Cl substituting for Al at the coincidence interface of RuAl(110) with Ti-terminated TiN(111), one solute atom per 1.64 nm², matched at 13:21 surface cells, rotated by 11.3°, TiN strained by 1.7% and -1.2%; DFT (PBEsol) (remark: the same calculation in r2SCAN missed its lab check; an idealized interface, with no sites tried inside the TiN; a lower, rearranged form isn't counted; the conductor would break within itself first); solute-induced change in the work of separation per solute atom in the Rice-Wang model, solute on the RuAl side after fracture (negative = embrittling): -1.58 eV
interstitial H at the coincidence interface of tetragonal MoSi2(110) with N-terminated WC-type TaN(0001), one solute atom per 0.71 nm², matched at 4:9 surface cells, rotated by 0.1°, TaN strained by 2.8% and 2.5%; DFT (PBEsol) (remark: the same calculation in r2SCAN missed its lab check; an idealized interface, with no sites tried inside the TaN; the fracture surfaces are metastable); solute-induced change in the work of separation per solute atom in the Rice-Wang model, solute on the MoSi₂ side after fracture (negative = embrittling): 0.12 eV
S at the Mo(110)/α-Al₂O₃(0001) coincidence interface with Al-terminated α-Al₂O₃, one solute atom per 0.77 nm², matched at 11:4 surface cells, rotated by 7.1°, Al2O3 strained by 2.4% and -3.9%; DFT (r2SCAN) (remark: this method missed its lab check; an idealized interface, with no sites tried inside the Al2O3; the cell's two interfaces act on each other across the thin layer); Rice-Wang change in cleavage work per impurity atom (negative when embrittling), impurity left on the Mo side of the cleaved interface: -1.96 eV; work of separation with solute minus that without, per area (solute on the Mo side of the fracture): -0.41 J/m2
B substituting for Si at the coincidence interface of tetragonal MoSi2(110) with Ti-terminated TiN(111), one solute atom per 0.71 nm², matched at 4:9 surface cells, rotated by 0.1°, TiN strained by 0.9% and 0.6%; DFT (PBEsol) (remark: the same calculation in r2SCAN missed its lab check; an idealized interface, with no sites tried inside the TiN; the conductor would break within itself first); solute-induced change in the work of separation per solute atom in the Rice-Wang model, solute on the TiN side after fracture (negative = embrittling): 1.46 eV
Pd impurity at the (101̄2) symmetric tilt boundary with [12̄10] tilt axis in hexagonal close-packed Ru, one solute atom per 0.69 nm²; DFT (r2SCAN) (remark: only its sign was checked against measurements); Rice-Wang strengthening energy per solute atom (positive = strengthening, negative = embrittling), solute in its most stable site on either fracture surface: -0.93 eV; Δ(2γ_int), solute at its most stable site on either fracture surface: -0.22 J/m2
As substituting for Si at the coincidence interface of C54 TiSi2(001) with Ta-terminated WC-type TaN(0001), one solute atom per 1.38 nm², matched at 7:19 surface cells, rotated by 4.2°, TaN strained by -1.2% and -1.8%, with a the shortest axis and c the longest; DFT (r2SCAN) (remark: this method missed its lab check; an idealized interface, with no sites tried inside the TaN; the host has moments that may be an artifact; the conductor would break within itself first); solute-induced change in the work of separation per solute atom in the Rice-Wang model, solute on the TiSi₂ side after fracture (negative = embrittling): -0.48 eV; ΔW_sep/A, solute on the TiSi₂ fracture surface: -0.06 J/m2
P-for-Al substitution at the Σ5 (310)[001] STGB of θ-CuAl₂, one solute atom per 0.91 nm²; RPBE (remark: not checked against measurements); Rice-Wang strengthening energy per solute atom (positive = strengthening, negative = embrittling), solute in its most stable site on either fracture surface: -0.50 eV
Cl substituting for Ir at the Σ3 (112)[1-10] symmetric tilt grain boundary in IrAl with the CsCl structure, solute coverage of one atom per 0.88 nm²; DFT (PBEsol) (remark: not checked against measurements); Rice-Wang strengthening energy per solute atom (positive = strengthening, negative = embrittling), solute in its most stable site on either fracture surface: -4.95 eV
S substituting for Co at the coincidence interface of CoAl(110) with Si-terminated 3C-SiC(111), one solute atom per 0.90 nm², matched at 8:11 surface cells, rotated by 12.4°, SiC strained by 3.1% and -3.3%; DFT (PBEsol) (remark: the same calculation in r2SCAN missed its lab check; an idealized interface, with no sites tried inside the SiC; the host has moments that may be an artifact; the interface was relaxed in a higher electronic state; includes a transfer of charge that parted faces wouldn't have); solute-induced change in the work of separation per solute atom in the Rice-Wang model, solute on the SiC side after fracture (negative = embrittling): -2.29 eV
sulfur impurity at the CSL Σ5 (310)[001] symmetric tilt boundary in fcc rhodium, one solute atom per 0.91 nm²; RPBE (remark: only its sign in r2SCAN was checked against measurements); change in ideal work of separation per segregant atom, Rice-Wang thermodynamic model, segregant remaining at its as-fractured site (negative if embrittling): -1.90 eV
C substitution for Si at the (110) TB in MnP-type NiSi, one solute atom per 0.68 nm²; DFT (r2SCAN) (remark: not checked against measurements; the fracture surfaces are metastable); change in ideal work of separation per segregant atom, Rice-Wang thermodynamic model, segregant remaining at its as-fractured site (negative if embrittling): -0.37 eV; solute-induced change in work of separation, without solute migration to a more stable surface site: -0.09 J/m2; ΔE_seg,surf vs substitutional site in bulk NiSi, as-cleaved solute position, negative if bound: -0.90 eV
O interstitial at the (211) twin boundary of C11b-type MoSi₂, one solute atom per 0.85 nm²; DFT (r2SCAN) (remark: not checked against measurements); Rice-Wang strengthening energy per solute atom (positive = strengthening, negative = embrittling), solute in its most stable site on either fracture surface: -2.83 eV; Δ(2γ_int), solute at its most stable site on either fracture surface: -0.53 J/m2; fracture-surface segregation energy, lowest over the sites of both surfaces, relative to interstitial solute in bulk MoSi₂ (negative = attractive): -5.04 eV
Cl substituting for Al at the metastable form of the coincidence interface of IrAl(110) with O-terminated α-quartz SiO2(0001), one solute atom per 1.27 nm², matched at 10:6 surface cells, rotated by 0°, SiO2 strained by 1.4% and -0.6%; RPBE (remark: the same calculation in r2SCAN missed its lab check; an idealized interface, with no sites tried inside the SiO2; the partner has distorted; the clean interface may be only metastable; a lower, rearranged form isn't counted; the conductor would break within itself first; the fracture surfaces are metastable; the bare oxygen-rich face may have a lower form); solute-induced change in the work of separation per solute atom in the Rice-Wang model, solute on the IrAl side after fracture (negative = embrittling): -4.64 eV
H interstitial at the (113) twin boundary of C54-type TiSi₂, one solute atom per 0.72 nm², with a the shortest axis and c the longest; DFT (r2SCAN) (remark: not checked against measurements; the fracture surfaces are metastable); change in ideal work of separation per segregant atom, Rice-Wang thermodynamic model, segregant remaining at its as-fractured site (negative if embrittling): -0.46 eV; solute-induced change in work of separation, without solute migration to a more stable surface site: -0.10 J/m2; interstitial free-surface segregation energy relative to bulk TiSi₂, solute left where the cleavage places it (negative when bound): -1.06 eV
F at the coincidence interface of Ir(111) with two sheets of graphene, one solute atom per 0.83 nm², matched at 13:16 surface cells, rotated by 13.9°, graphene strained by -0.5% and -0.5%; r2SCAN+rVV10 (remark: the same calculation in r2SCAN missed its lab check; an idealized interface, with no sites tried inside the graphene); change in work of separation per solute atom (Rice-Wang model, solute left on the graphene surface, negative for embrittlement): 1.15 eV; change in the work of separation per area (solute on the graphene fracture surface): 0.22 J/m²
Cl substituting for Co at the coincidence interface of B20 CoSi(001) with two sheets of graphene, one solute atom per 0.77 nm², matched at 4:15 surface cells, rotated by 15°, graphene strained by 0.8% and -3%; rev-vdW-DF2 (remark: the same calculation in r2SCAN missed its lab check; an idealized interface, with no sites tried inside the graphene; the interface was relaxed in a higher electronic state); solute-induced change in the work of separation per solute atom in the Rice-Wang model, solute on the CoSi side after fracture (negative = embrittling): -1.53 eV
interstitial B at the coincidence interface of RuAl(110) with Ta-terminated WC-type TaN(0001), one solute atom per 1.51 nm², matched at 6:10 surface cells, rotated by 24.7°, TaN strained by 1.6% and -0.5%; DFT (PBEsol) (remark: the same calculation in r2SCAN missed its lab check; an idealized interface, with no sites tried inside the TaN; the conductor would break within itself first); solute-induced change in the work of separation per solute atom in the Rice-Wang model, solute on the TaN side after fracture (negative = embrittling): 0.13 eV
Cl at the coincidence interface of Ru(0001) with Si-terminated 3C-SiC(111), one solute atom per 0.76 nm², matched at 4:3 surface cells, rotated by 30°, SiC strained by 1.4% and 1.4%; DFT (r2SCAN) (remark: this method missed its lab check; an idealized interface, with no sites tried inside the SiC); Rice-Wang change in cleavage work per impurity atom (negative when embrittling), impurity left on the Ru side of the cleaved interface: -4.34 eV; work of separation with solute minus that without, per area (solute on the Ru side of the fracture): -0.91 J/m2
H solute at the Σ17 (530)[001] symmetrical tilt GB in bcc Mo, one solute atom per 0.87 nm²; RPBE (remark: only its sign in r2SCAN was checked against measurements); Rice-Wang strengthening energy per solute atom (positive = strengthening, negative = embrittling), solute in its most stable site on either fracture surface: -0.59 eV
N-doped Σ3 (111)[11̄0] symmetric tilt grain boundary of fcc Ir, one solute atom per 0.77 nm²; RPBE (remark: only its sign in r2SCAN was checked against measurements); Rice-Wang strengthening energy per solute atom (positive = strengthening, negative = embrittling), solute in its most stable site on either fracture surface: -2.99 eV
Sb at a Si site of the [001] Σ5 (210) symmetric tilt grain boundary in C1 (CaF2-type) NiSi₂, one solute atom per 1.30 nm²; DFT (PBEsol) (remark: not checked against measurements; the cut leaves faces that lie above the crystal's plain ones); Rice-Wang strengthening energy per solute atom (positive = strengthening, negative = embrittling), solute in its most stable site on either fracture surface: -1.21 eV
N at the W(001)/TiN(001) coincidence interface, one solute atom per 0.80 nm², matched at 8:9 surface cells, rotated by 45°, TiN strained by -0.2% and -0.2%; RPBE (remark: the same calculation in r2SCAN missed its lab check; an idealized interface, with no sites tried inside the TiN); Rice-Wang change in cleavage work per impurity atom (negative when embrittling), impurity left on the W side of the cleaved interface: -0.77 eV
Mn_Ru at the Σ3 (112)[11̄0] STGB in CsCl-type RuAl, one solute atom per 0.87 nm²; DFT (PBEsol) (remark: not checked against measurements); Rice-Wang strengthening energy per solute atom (positive = strengthening, negative = embrittling), solute in its most stable site on either fracture surface: -0.78 eV
P at the Cu/TiN coincidence phase boundary with (111) planes facing each other and N-terminated TiN, one solute atom per 0.66 nm², matched at 4:3 surface cells, rotated by 30°, TiN strained by -2.4% and -2.4%; DFT (PBEsol) (remark: the same calculation in r2SCAN missed its lab check; an idealized interface, with no sites tried inside the TiN); solute-induced change in the work of separation per solute atom in the Rice-Wang model, solute on the TiN side after fracture (negative = embrittling): -2.09 eV
interstitial C at the coincidence interface of tetragonal MoSi2(110) with Ru(0001), one solute atom per 1.24 nm², matched at 7:19 surface cells, rotated by 4.2°, Ru strained by 1.6% and 1.3%; DFT (PBEsol) (remark: the same calculation in r2SCAN missed its lab check; an idealized interface, with no sites tried inside the Ru; the conductor would break within itself first); Rice-Wang change in cleavage work per impurity atom (negative when embrittling), impurity left on the Ru side of the cleaved interface: -0.85 eV
S at the Cu(111)/bcc Ta(110) coincidence interface, one solute atom per 0.78 nm², matched at 14:10 surface cells, rotated by 10.2°, Ta strained by 3.1% and -2.7%; RPBE (remark: the same calculation in r2SCAN missed its lab check; an idealized interface, with no sites tried inside the Ta; the conductor would break within itself first); Rice-Wang change in cleavage work per impurity atom (negative when embrittling), impurity left on the Ta side of the cleaved interface: -2.30 eV
Cu (fcc) sigma-9 (221)[11̄0] symmetric tilt boundary containing Bi, one solute atom per 0.77 nm²; RPBE (remark: only its sign in r2SCAN was checked against measurements); change in ideal work of separation per segregant atom, Rice-Wang thermodynamic model, segregant remaining at its as-fractured site (negative if embrittling): -1.62 eV
interstitial C at the coincidence interface of Si-terminated CoSi2(111) with β-Si3N4(0001), one solute atom per 0.49 nm², matched at 4:1 surface cells, rotated by 0°, Si3N4 strained by -1.2% and -1.2%; DFT (r2SCAN) (remark: this method missed its lab check; an idealized interface, with no sites tried inside the Si3N4; the fracture surfaces are metastable); solute-induced change in the work of separation per solute atom in the Rice-Wang model, solute on the CoSi₂ side after fracture (negative = embrittling): 0.30 eV; ΔW_sep/A, solute on the CoSi₂ fracture surface: 0.10 J/m2
P at the coincidence interface of Ir(111) with Ti-terminated TiN(111), one solute atom per 1.02 nm², matched at 16:13 surface cells, rotated by 13.9°, TiN strained by 0.8% and 0.8%; DFT (r2SCAN) (remark: this method missed its lab check; an idealized interface, with no sites tried inside the TiN; the conductor would break within itself first); Rice-Wang change in cleavage work per impurity atom (negative when embrittling), impurity left on the Ir side of the cleaved interface: -2.51 eV; work of separation with solute minus that without, per area (solute on the Ir side of the fracture): -0.39 J/m2
Ta_Al at the Σ3 (112)[11̄0] STGB in CsCl-type NiAl, one solute atom per 0.80 nm²; RPBE (remark: not checked against measurements); Rice-Wang strengthening energy per solute atom (positive = strengthening, negative = embrittling), solute in its most stable site on either fracture surface: -0.21 eV
sulfur segregated at the Mo(110)∥TiN(001) coincidence interface, one solute atom per 0.84 nm², matched at 12:10 surface cells, rotated by 26.2°, TiN strained by -1.9% and -4.1%; RPBE (remark: the same calculation in r2SCAN missed its lab check; an idealized interface, with no sites tried inside the TiN; the fracture surfaces are metastable); solute-induced change in the work of separation per solute atom in the Rice-Wang model, solute on the TiN side after fracture (negative = embrittling): 0.83 eV
Cu at the Ru(0001)/TiN(111) coincidence interface with N-terminated TiN, one solute atom per 1.01 nm², matched at 16:13 surface cells, rotated by 13.9°, TiN strained by 0.3% and 0.3%; DFT (r2SCAN) (remark: this method missed its lab check; an idealized interface, with no sites tried inside the TiN); solute-induced change in the work of separation per solute atom in the Rice-Wang model, solute on the TiN side after fracture (negative = embrittling): -0.21 eV; ΔW_sep/A, solute on the TiN fracture surface: -0.03 J/m2